Simulation summary

Q: What does r2SCAN+rVV10//rev-vdW-DF2 give for SiHCl2 adsorbed on Si-terminated tetragonal MoSi2(112) precovered with 1.8 C6H6 per nm² (1.65 nm² cell) (remark: the same calculation in rev-vdW-DF2 missed its lab check on clean surfaces)?
A: The formation energy (against HCl(g), SiH4(g) and H2(g)) is -2.67 eV.

Q: What does r2SCAN+rVV10//rev-vdW-DF2 give for SiH2 adsorbed on Ir(100) (remark: the same calculation in rev-vdW-DF2 missed its lab check)?
A: The formation energy (against SiH4(g) and H2(g)) is -2.13 eV.

Task: estimate the optB88-vdW//rev-vdW-DF2 result for NiCl adsorbate on delta-Ni₂Si(100) indexed with b < a < c, Ni termination, precovered with Si at 15.3 nm⁻² (1.05 nm² cell) (remark: the same calculation in rev-vdW-DF2 missed its lab check on clean surfaces; a bond is so stretched that an adsorbate may be little more than its pieces).
Answer: formation energy (against Ni(s), HCl(g) and H2(g)) -1.37 eV and change in adsorption energy from the clean surface (positive if weaker) -0.03 eV

Q: What does rev-vdW-DF2 give for atomic H adsorbed on Ru/Si-terminated CsCl-type RuSi(110) precovered with 8.2 CH3 per nm² (0.97 nm² cell) (remark: this method missed its lab check on clean surfaces; the surface itself rearranges)?
A: The formation energy (against H2(g)) is -0.13 eV and the change in adsorption energy from the clean surface (positive if weaker) is 0.10 eV.

Task: estimate the r2SCAN+rVV10//rev-vdW-DF2 result for Al(CH₃)₃F/D0_23-ZrAl₃(110) (Al-terminated) (remark: the same calculation in rev-vdW-DF2 missed its lab check).
Answer: formation energy (against Al(s), CH4(g), HF(g) and H2(g)) -0.94 eV

Task: estimate the rev-vdW-DF2 result for C₂H₅ on F/Mo(110) at an F precoverage of 10.7 atoms/nm² (1.12 nm² cell) (remark: this method missed its lab check on clean surfaces; the layer rearranges into a higher form than its reference, and a lower one may exist; the layer has a lower arrangement that the search missed).
Answer: formation energy (against CH4(g) and H2(g)) 0.81 eV and change in adsorption energy from the clean surface (positive if weaker) 0.41 eV

Task: estimate the HISS result for oxygen interstitial defect in amorphous In-Ga-Zn oxide of metal composition In:Ga:Zn = 2:3:1 (at a site where it rests at charge 0 as a peroxide ion, with O bonded to In at 2.11 Å, In at 2.17 Å, and O bonded to In at 2.12 Å, In at 2.12 Å, Fermi level at the conduction band minimum, against ½O2) (remark: a learned potential made the glass; not checked against measurements, and a related check on crystals missed; one site in one model; includes a lasting rearrangement of the glass).
Answer: formation energy (charge -2) -2.07 eV

Task: estimate the optB88-vdW//rev-vdW-DF2 result for Hf(CH3O)(MeCp) adsorbed on Si-terminated HfSi(210) (axes b < c < a) (remark: the same calculation in rev-vdW-DF2 missed its lab check).
Answer: formation energy (against Hf(s), CH4(g), H2O(g) and H2(g)) 3.26 eV

Task: estimate the r2SCAN+rVV10//rev-vdW-DF2 result for SiBrCl adsorbed on the Si-terminated Mo₅Si₃(110) surface (remark: the same calculation in rev-vdW-DF2 missed its lab check).
Answer: formation energy (against HCl(g), SiH4(g), HBr(g) and H2(g)) -2.85 eV

Q: What does DFT-HSE06 give for interstitial H near the β-Ga₂O₃(-201)/a-Al₂O₃ interface (4.2 Å into the amorphous Al2O3 from interface 2, bonded to 1 O at charge +1, bonded to 2 Al at charge -1, Fermi level at the VBM of β-Ga2O3, against H2 molecules) (remark: one site in one model; not checked against measurements)?
A: The formation energy (charge +1) is -4.02 eV and the formation energy (charge 0) is 2.45 eV.

Task: estimate the HISS result for interstitial Ga near the interface of amorphous SiO₂ on amorphous InGaZnO₄ (model 2) (2.3 Å into the amorphous SiO2 from interface 2, bonded to 5 O at charge +3, bonded to 1 O at charge +1, Fermi level at the VBM of amorphous InGaZnO4, against α-Ga) (remark: one site in one model; not converged with the cell's size; an unsure charge correction; its depth differs with its charge; a hybrid's energy for a metal is a doubtful reference; not checked against measurements).
Answer: formation energy (charge +3) -9.36 eV

Task: estimate the DFT-HSE06 result for an interstitial H atom close to the interface of a-Al₂O₃ with bixbyite-type In₂O₃(001) (0.6 Å into the amorphous Al2O3 from interface 2, bonded to 1 O at charge +1, bonded to 2 Al at charge -1, Fermi level at the VBM of bixbyite In2O3, against H2 molecules) (remark: one site in one model; its depth differs with its charge; not checked against measurements).
Answer: formation energy (charge -1) 4.63 eV

Q: What does r2SCAN+rVV10//rev-vdW-DF2 give for CN adsorbed on the Al-terminated Ni₂Al₃(10-11) surface (remark: the same calculation in rev-vdW-DF2 missed its lab check)?
A: The formation energy (against CH4(g), NH3(g) and H2(g)) is 1.93 eV.

Task: estimate the r2SCAN+rVV10//rev-vdW-DF2 result for CC(O)CC(CF₃)O adsorbed on θ-CuAl₂(101) (Al/Cu-terminated) (remark: the same calculation in rev-vdW-DF2 missed its lab check).
Answer: formation energy (against CH4(g), H2O(g), HF(g) and H2(g)) 8.65 eV

Q: What does rev-vdW-DF2 give for Hf(NH₂)F₄ on Hf/N-terminated HfN(100) (remark: this method missed its lab check)?
A: The formation energy (against Hf(s), HF(g), NH3(g) and H2(g)) is -11.83 eV.

Q: What does DD-PBE0 give for a-InGaZnO₄ (cooled at 3 K/ps) with interstitial F (at a site where it rests at charge -1 as a fluoride ion, with F bonded to Zn at 2.04 Å, In at 2.23 Å, Zn at 2.30 Å, In at 2.43 Å, Fermi level at the conduction band minimum, against ½F2) (remark: a learned potential made the glass; not checked against measurements; one site in one model; includes a lasting rearrangement of the glass)?
A: The formation energy (charge -1) is -3.60 eV.

Q: What does DD-PBE0 give for H_O (one H on an O site) in amorphous In-Sn-Zn oxide with In:Sn:Zn = 4:1:1 (mean over sites, Fermi level at the conduction band minimum, against ½O2 and ½H2) (remark: a learned potential made the glass; not checked against measurements; some of its traps are shallow in r2SCAN, and may ionise in a larger cell; at some sites another trap is over 1 eV lower)?
A: The formation energy (charge -1) is 4.46 eV.

Q: What does r2SCAN+rVV10//rev-vdW-DF2 give for RhCl adsorbed on the Cl-precovered (4.0 nm⁻²), Al/Rh-terminated RhAl(110) surface (1.01 nm² cell) (remark: the same calculation in rev-vdW-DF2 missed its lab check on clean surfaces)?
A: The formation energy (against Rh(s), HCl(g) and H2(g)) is -0.02 eV and the change in adsorption energy from the clean surface (positive if weaker) is 0.23 eV.

Task: estimate the DD-PBE0 result for oxygen interstitial defect in amorphous In-Ga-Zn oxide of metal composition In:Ga:Zn = 4:1:1 (at a site where it rests at charge 0 as a peroxide ion, with O bonded to Ga at 2.00 Å, In at 2.26 Å, Zn at 2.30 Å, and O bonded to Zn at 1.99 Å, Ga at 2.03 Å, In at 2.28 Å, Fermi level at the conduction band minimum, against ½O2) (remark: a learned potential made the glass; not checked against measurements, and a related check on crystals missed; one site in one model; includes a lasting rearrangement of the glass).
Answer: formation energy (charge 0) 1.19 eV and formation energy (charge -2) -1.56 eV

Q: What does r2SCAN+rVV10//rev-vdW-DF2 give for TaH2Cp2 adsorbed on N-terminated ε-TaN(10-11) (remark: the same calculation in rev-vdW-DF2 missed its lab check; an adsorbate's ring lies on the surface, and has nearly left its metal)?
A: The formation energy (against Ta(s), CH4(g) and H2(g)) is 7.91 eV.

Q: What does rev-vdW-DF2 give for atomic H adsorbed on Si-terminated TaSi2(10-12) precovered with 6.5 I per nm² (1.53 nm² cell) (remark: this method missed its lab check on clean surfaces; the surface itself rearranges; the search may have missed a lower arrangement of the layer)?
A: The formation energy (against H2(g)) is -0.06 eV and the change in adsorption energy from the clean surface (positive if weaker) is 0.30 eV.

Task: estimate the HISS result for a tungsten vacancy close to the a-HfO₂/ML-WSe₂ interface (3.2 Å into the monolayer WSe2 from interface 1, at a site bonded to 6 Se, Fermi level at the VBM of monolayer WSe2, against bcc W) (remark: one site in one model; the carrier is trapped on other atoms nearby; not converged with the cell's size; a broken-symmetry spin state; a hybrid's energy for a metal is a doubtful reference; not checked against measurements).
Answer: formation energy (charge -4) 9.02 eV

Task: estimate the DFT-HSE06 result for near-interface N vacancy in Al₂SiO₅/GaN(0001) (3.5 Å into the GaN from interface 2, the N face, (000-1), of GaN against Al2SiO5, at a site bonded to 4 Ga, Fermi level at the VBM of GaN, against N2 molecules) (remark: one site in one model; not checked against measurements).
Answer: formation energy (charge +1) 0.51 eV, formation energy (charge 0) 3.92 eV and formation energy (charge -1) 7.03 eV

Q: What does optB88-vdW//rev-vdW-DF2 give for the CH₂CHCH₂ adsorbate on the CoAl(110) slab with mixed Al–Co termination and a pre-existing adlayer of 6.6 AlCl units per nm² (0.91 nm² cell) (remark: the same calculation in rev-vdW-DF2 missed its lab check on clean surfaces; an adsorbed state may be short-lived)?
A: The formation energy (against CH4(g) and H2(g)) is 3.31 eV and the change in adsorption energy from the clean surface (positive if weaker) is 1.28 eV.